Calculated properties

Compound	Space group	Case	Functional	Remark	Result
reaction PtCl2(CO)2* + H* → PtCl(CO)2* + HCl* on Si-terminated PtSi(011) (axes b < a < c) precovered with 2.5 H per nm²	-	1.58 nm² cell	harmonic transition-state theory on r²SCAN+rVV10//rev-vdW-DF2	the same calculation in rev-vdW-DF2 missed its lab check on clean surfaces' barriers; a pose with a barely broken bond is lower; an adsorbed state may be short-lived; it may split as it lands; the barrier may be too high, as the path starts above the reactants' lowest state; may be too fast, as any rise to the separated fragments isn't counted	log10 of the forward rate coefficient in s⁻¹ per surface site at 200 °C, for unit coverages of the reactants 1.0; log10 of the forward rate coefficient in s⁻¹ per surface site at 300 °C, for unit coverages of the reactants 3.1; log10 of the forward rate coefficient in s⁻¹ per surface site at 400 °C, for unit coverages of the reactants 4.6
amorphous Ga-Zn oxide (Ga:Zn = 5:1)	-	Zn atom (bonded to 3 O; 3.44 Å from the defect) at an O vacancy holding two H (charge 0; as two H on metals; the missing O was bonded to 3 Ga; nearest metals Ga at 1.7 Å, Ga at 1.9 Å, Ga at 2.3 Å, Ga at 3.3 Å and Ga at 3.4 Å)	HSE06 on r²SCAN geometries	such values missed their lab check; a learned potential made the glass	C_Q (e²qQ/h) of ⁶⁷Zn 43.1 MHz
bare Ni(111) surface	-	ordered monolayer of the carboxylic acid C5H10O2 (R-COOH → RCOO* + ½ H2, R = butyl), 3.85 molecules per nm², 1 per cell	rev-vdW-DF2	this kind of calculation missed its lab check	adlayer thickness from the outermost atom of the uncoated surface to that of the adsorbates, disregarding hydrogen 6.1 Å
aqueous-phase scission of the aluminum–nitrogen bond in Al(OH)2(H2O)-NHAl(OH)2(H2O) (a molecular model for AlN) by NH3	-	3 further explicit waters, etchant at 1 mol/L, a path on which the metal first binds the new group	LC-ωPBE-D3(BJ)/SMD//B3LYP-D4	this method missed its lab check; the metal has fewer neighbors than in many solids, so may react far more easily than its film; the metal may hold too few waters; ωB97M-V's barriers on metals are below measured ones; forms with a further bridge, which can be much lower, were left out	common logarithm of the transition-state theory (TST) rate per bond per second in 1 molar etchant at 25 °C 1.4
monoclinic HfO2	P21/c	pair made of a Ta substitutional on Hf and a C substitutional on O, charge -2, spin 1/2, on the O site with 4 Hf at a mean 2.20 Å, about C1 symmetry, nucleus: Hf with 6 O at 2.08 to 2.30 Å and 1 C at 2.15 Å, 3.9 Å from the atom with the most spin	hybrid DFT (HSE06)	hardly checked against measurements for such a metal; the isotropic part lacks core polarization	isotropic component of the ¹⁷⁷Hf hyperfine tensor 11.4 MHz; axial part (A∥ − A_iso)/2 of the ¹⁷⁷Hf hyperfine tensor 0.96 MHz
hydroxylated monoclinic ZrO2(-111), with 4.5 bridging OH per nm²	-	C atom (bonded to 2 F and 2 C; one of 4 alike) of intact adsorbed octafluorocyclobutane, coverage 0.75 per nm²	PBEsol ΔSCF on r²SCAN+rVV10 geometries	not checked against measurements	core-level C 1s binding-energy shift (relative to C bonded to 2 F and 2 C in gaseous C4F8) -0.63 eV
monoclinic B4C	Cm	Li at an interstitial site	DD-RSH-CAM	-	shortest Li–C bond length, q = +1 1.96 Å
cubic Co	Fm-3m	H adatom on the (111) surface, unreconstructed, with the B step (close-packed, with a triangular microfacet), on the vicinal (332) surface with terraces 11.3 Å wide, one H per 7.3 Å of step, with H at the step, bonded to 2 Co of the step's edge and 1 Co of the step's foot	DFT-PBEsol	not checked against measurements; on a coarse k-mesh; may be a saddle	E − E(most stable step site) 0.18 eV
amorphous mixed oxide of indium, gallium and zinc in the atomic proportions 1:1:4	-	O atom (neighbours Zn at 1.97 Å (which has 3 O), Zn at 1.99 Å (4 O), In at 2.12 Å (6 O), Zn at 2.15 Å (4 O); H at 2.24 Å; 2.04 Å from the defect) at an O vacancy with one H 4.2 Å away (charge -1; as H on metal; the missing O was bonded to 4 Zn; the metals nearest to the vacant site are Zn at 1.5 Å, Zn at 1.7 Å, In at 2.1 Å, Zn at 2.7 Å and Zn at 3.3 Å)	LAK ΔSCF on r²SCAN geometries	not checked against measurements; a learned potential made the glass; it may ionize in a larger cell; metals trap two of the electrons, and in HSE06 such forms are almost never as stable as charge +1; without the cell's charged background, about 0.2 eV higher per unit of positive charge	O 1s XPS binding energy shift vs. the mean over O atoms in the defect-free film -0.90 eV
amorphous mixed oxide of indium, gallium and zinc in the atomic proportions 1:3:6	-	Zn atom (bonded to 4 O; 2.65 Å from the defect) at interstitial H (charge -1; as a hydroxyl; nearest metals Zn at 2.6 Å, Zn at 2.7 Å, Zn at 2.9 Å, Ga at 3.0 Å and In at 3.2 Å)	DFT (r2SCAN)	such values missed their lab check; a learned potential made the glass; it may ionize in a larger cell; metals trap two of the electrons, and in HSE06 such forms are almost never as stable as charge +1; the sign means little, as η is near 1	C_Q (e²qQ/h) of ⁶⁷Zn 10.6 MHz; asymmetry ηQ of the quadrupole coupling tensor 0.95
protonolysis reaction ScCl2I(g) + HI(g) → ScClI2(g) + HCl(g)	-	-	collision-limit rate theory on CCSD(T)//ωB97X-D3(BJ)	the same calculation in ωB97M-V missed its lab check on rates; no saddle was found, and the real rate may be far lower	base-10 logarithm of an upper limit to the limiting high-pressure rate constant k∞ in cm³ molecule⁻¹ s⁻¹ at 100 °C -10.9; base-10 logarithm of an upper limit to the limiting high-pressure rate constant k∞ in cm³ molecule⁻¹ s⁻¹ at 200 °C -10.6; base-10 logarithm of an upper limit to the limiting high-pressure rate constant k∞ in cm³ molecule⁻¹ s⁻¹ at 300 °C -10.4; base-10 logarithm of an upper limit to the limiting high-pressure rate constant k∞ in cm³ molecule⁻¹ s⁻¹ at 400 °C -10.3
amorphous In-Ga mixed oxide with a molar In-to-Ga ratio of 1:2	-	O atom (bonded to 1 In and 2 Ga; 3.67 Å from the defect) at an O vacancy (charge +2; the missing O was bonded to 3 Ga; nearest metals Ga at 1.8 Å, Ga at 2.1 Å, Ga at 2.8 Å, In at 3.1 Å and Ga at 3.5 Å)	DFT (r2SCAN)	not checked against measurements; a learned potential made the glass; without the cell's charged background, about 0.2 eV higher per unit of positive charge; with the core hole its sign may differ	ΔEB(O 1s, initial state) with respect to the pristine-film O average -0.16 eV; initial-state chemical shift of the O 1s XPS binding energy from the same atom's defect-free value 0.04 eV
amorphous mixed oxide of indium, gallium and zinc in the atomic proportions 1:3:2	-	H atom (neighbours Zn at 1.61 Å (which has 3 O), Ga at 1.79 Å (4 O); nearest O at 2.38 and 2.39 Å) at an O vacancy holding two H (charge 0; as two H on metals; the missing O was bonded to 1 Ga and 3 Zn; nearest metals Zn at 1.7 Å, Zn at 2.0 Å, Ga at 2.3 Å, Zn at 2.9 Å and Ga at 3.2 Å)	HSE06 on r²SCAN geometries	such values missed their lab check, which had only other elements; a learned potential made the glass	²H quadrupole coupling constant C_Q 0.058 MHz; asymmetry ηQ of the quadrupole coupling tensor 0.51
initially bare monoclinic WO3(001), after replacing 5.5 O per nm² by S	-	1.08 nm² cell	HSE06//r²SCAN+rVV10	-	E_HOMO of the slab's top half (vs. vacuum level) -6.43 eV; LUMO level of the upper half of the slab relative to vacuum -5.60 eV
alpha-Al2O3	R-3c	pair made of a Zn substitutional on Al and a F substitutional on O, charge -1, spin 1/2, about C1 symmetry, nucleus: Al with 5 O at 1.83 to 2.00 Å, 3.27 Å from the atom with the most spin	PBEsol on HSE06 geometries	this charge is never the stable one; the isotropic part lacks core polarization	²⁷Al Fermi contact coupling A_iso 370 MHz; b(²⁷Al) = (A∥ − A_iso)/2 13.7 MHz
the gas-phase dissociative electron attachment e⁻ + HfCl2(OiPr) → HfCl2 + OiPr⁻	-	-	CCSD(T)//ωB97X-D3(BJ)	not checked against measurements; spin-contaminated	thermochemical reaction threshold ΔE(0 K) 3.56 eV